First-principles data

Task: estimate the WC result for ZnTl2SiP4 (space group I-42m).
Answer: volume per atom 23 Å³/atom

Task: estimate the DFT-PBEsol result for orthorhombic CdBe2S2Se (space group Imm2, orthorhombic) (-1.6% uniaxial deformation along [100]).
Answer: volume per atom 18 Å³/atom